Simulation summary

Re [P63/mmc], dissolved Cd
functional: RPBE on r²SCAN geometries
remark: the same calculation in r2SCAN missed its lab check on differences between solutes
equilibrium activation energy of diffusion by vacancies, from its most stable site: 4.48 eV

Cu [No. 225], V_Cu-H_i pair
functional: RPBE
remark: not checked against measurements
formation energy relative to that of H's most stable site: 0.79 eV

N dangling bond (backed by three Ga) with added OH near the interface of Si3N4 on the polar faces of GaN, 1.0 Å from the Si3N4/N-face GaN(000-1) interface (interface 2), on the GaN side
functional: HISS
remark: one site in one model; the site was built around H, so may be tight; a lower structure may be missing; its depth differs with its charge; not checked against measurements
binding energy (positive if bound) relative to a free OH radical (Fermi level at the VBM of GaN): 2.76 eV

polar orthorhombic (Pca21) ZrO2, (011) film at +3% biaxial strain
functional: PBEsol
remark: not checked against measurements
calculated band gap: 3.84 eV

cubic La2O3, point defect Cl_i
functional: r²SCAN with HSE06 band edges
remark: a lower state may be missing; a further charge may be stable
highest stable charge: 1 e

monoclinic (P21/c) Hf0.5Zr0.5O2 with Sc on 12.5% of the cation sites and W on 6.25% of the cation sites, stress-free, one quasi-random Hf13Zr13Sc4W2O64 cell
functional: PBEsol
mean static permittivity (at fixed strain): 20.5
lowest principal static permittivity (at fixed strain): 16.6
middle principal static permittivity (at fixed strain): 21.3
highest principal static permittivity (at fixed strain): 23.6

fluorine-passivated Si(100)-2×1 surface with a single F on every dimer atom, O atom (in C6H15O3Si; bonded to C and Si; one of 3 alike) of reacted Si(OEt)4 (split into C6H15FO3Si (with F from the slab, with no bond to the surface) and C2H5O (on Si)), adsorbed at a surface density of 0.85 × 10¹⁴ per cm²
functional: HSE06 ΔSCF on r²SCAN+rVV10 geometries
remark: its lab check passed, but had no case like this; other products may be lower
core-level O 1s binding energy (from the vacuum level of the adsorbate-free surface, calibrated to one measured line): 537.63 eV

the reaction HCOOH* → CHOH* + O* on Mo(321) precovered with 1.8 acac per nm², 1.67 nm² cell, acac: acetylacetonate
functional: rev-vdW-DF2
remark: this method missed its lab check on clean surfaces' barriers; the layer has a lower arrangement that the search missed; any barrier to entering the layer is left out
energy of the transition state relative to the gas-phase reactant: -1.17 eV

SiHCl3* ⟶ SiHCl2* + Cl* on a 20.2 nm⁻² Rh-precovered, Si-terminated RhSi(011) surface (MnP type, b < a < c), 1.58 nm² of surface per periodic cell
functional: rev-vdW-DF2
remark: this method missed its lab check on clean surfaces' barriers; the clean surface's value is doubtful; the saddle is mainly another motion than the bond's breaking
energy of the transition state less that on the clean surface, both relative to the gas: -0.37 eV

substitutional Sn on an Ga site near the amorphous HfO2/amorphous InGa3Zn2O8 interface, in the amorphous InGa3Zn2O8, 1.2 Å away from interface 1
functional: r2SCAN
remark: one site in one model; shallow levels aren't counted; includes a wider rearrangement of the stack
stable charge across the gap of amorphous InGa3Zn2O8: 1 e

monoclinic HfO2(001) hydroxylated to 7.6 bridging OH/nm², reaction O-H* + O-AlMe2* → (O)2AlMe* + CH4 (later ligand exchange; following O-H* + AlMe3 → O-AlMe2* + CH4; the grafted Al is bonded to two O and one OH of the surface), calculated in a cell of 1.06 square nanometers
functional: HSE06-D3(BJ)//r²SCAN+rVV10
remark: r2SCAN+rVV10 missed its lab check on barriers; other bonds change too
reverse barrier (from the adsorbed products): 1.84 eV

elementary step CH3CH2I(ad) → C2H5(ad) + I(ad) on acac-modified Rh(111) (ligand density 1.9 nm⁻²), 1.57 nm² cell, acac: acetylacetonate
functional: harmonic transition-state theory on rev-vdW-DF2
remark: this method missed its lab check on clean surfaces' barriers; any barrier to entering the layer is left out
log10 of the reaction probability per collision from the gas (300 °C, if the layer doesn't block it): 0.0